When ZrTi2Mn9 in C2/m is calculated with DFT-r2SCAN, the mean Bader atomic volume of zirconium is 15.6 Å3, the mean Bader atomic volume of titanium is 11.8 Å3 and the mean Bader atomic volume of manganese is 15.3 Å3.